DFT results

Within r2SCAN+rVV10, Ag₂Sn₂Te₃ in P2₁/c is found to have a density of 6.85 g/cm³, an energy above competing phases of 103 meV/atom, a cohesive energy of 3.07 eV/atom and a states at Fermi level of 0.05 per eV per atom.